Calculated properties

r2SCAN+rVV10//rev-vdW-DF2 run on reaction Ru(dmbd)(CO)* → Ru(dmbd)* + CO* on Al-terminated RuAl(100), dmbd: 2,3-dimethylbutadiene (remark: this method puts whole depositions too far uphill) finished: reaction energy E_rxn, non-interacting separate adsorbates = 1.78 eV
r2SCAN+rVV10 run on amorphous SiO₂ with an areal OH density of 4.1 groups/nm², reaction O-H* + (O)2Zr(NMe2)2* → (O)3Zr(NMe2)* + HNMe2 (later ligand exchange; following O-H* + Zr(NMe2)4 → O-Zr(NMe2)3* + HNMe2 and then O-H* + O-Zr(NMe2)3* → (O)2Zr(NMe2)2* + HNMe2; the grafted Zr is bonded to two O of the surface), 1.45 nm² surface cell (remark: not checked against measurements; may be largely strain; one patch of a glass that a learned potential made) finished: reaction energy including product desorption = 0.16 eV, ΔE_rxn (adsorbed products, before desorption) = -0.89 eV, desorption energy of the gaseous product = 1.05 eV
r2SCAN+rVV10//rev-vdW-DF2 run on cleavage of CH₃ from Si(CH₃)₃(OC(CF₃)(CHC(CF₃)(O))) to form Si(CH₃)₂(OC(CF₃)(CHC(CF₃)(O))) on Ru(0001) (reactant and both products adsorbed) (remark: not checked against measurements) finished: reaction energy E_rxn, non-interacting separate adsorbates = -0.66 eV
r2SCAN+rVV10 run on molybdenum (110) surface with an ordered (2×1) oxygen adlayer in three-fold hollows at half-monolayer coverage, reaction aniline → NHPh* + H* (by N-H scission, with the H going to the surface's O), 1.12 nm² supercell (remark: not checked against measurements) finished: ΔE_rxn (separated reactants → adsorbed products, surface annealed) = -0.98 eV
optB88-vdW//rev-vdW-DF2 run on *CH₃C(CH₂)CH₂ → *CH₃C(CH)CH₂ + *H over W(110) (remark: not checked against measurements) finished: reaction energy E_rxn, non-interacting separate adsorbates = -0.48 eV
r2SCAN+rVV10 run on clean TiN(100), reaction RuCp2 → C10H9Ru* + H* (by C-H scission, with the H going to the surface's N; RuCp2 = bis(cyclopentadienyl)ruthenium) at a full inhibitor layer of butanethiol (bound by BuSH → C4H9S* + ½ H2; 5.6 per nm²), less one molecule per cell,, 1.78 nm² supercell (remark: not checked against measurements; other bonds change too; the reference layer relaxed to a lower form) finished: ΔE_rxn (separated reactants → adsorbed products) = 2.40 eV
optB88-vdW//r2SCAN+rVV10 run on OH-terminated a-MoO₃ (4.1 OH/nm²) as a model for molybdenum native oxide, reaction [C4H9S]* + HfCl4 → Cl* + [C4H9S]HfCl3 at a full inhibitor layer of butanethiol (bound by BuSH + OH* → C4H9S* + H2O; 4.1 per nm²), less one molecule per cell,, 1.46 nm² supercell (remark: not checked against measurements; one patch of a glass that a learned potential made) finished: reaction energy to the fully separated products, referenced to the separated reactants = 0.88 eV
r2SCAN+rVV10//rev-vdW-DF2 run on SiHOH* → SiOH* + H* on Ru/Si-terminated RuSi(110) with the CsCl structure (remark: not checked against measurements) finished: reaction energy E_rxn, non-interacting separate adsorbates = -0.02 eV